First-principles data

LAK on r2SCAN geometries gives an O atom (bonded to 1 In and 2 Ga; 3.22 Å from the defect) at an O vacancy holding one H (charge -1; as H on metal; the missing O was bonded to 2 In and 1 Ga; nearest metals In at 1.9 Å, In at 2.5 Å, Ga at 3.1 Å, Ga at 3.7 Å and Ga at 3.8 Å) in InGaZnO$_4$ in the amorphous phase (remark: such values missed their lab check; a learned potential made the glass; it may ionize in a larger cell; metals trap two of the electrons, and in HSE06 such forms are almost never as stable as charge +1) an oxygen-17 quadrupolar coupling C_Q of 4.43 MHz.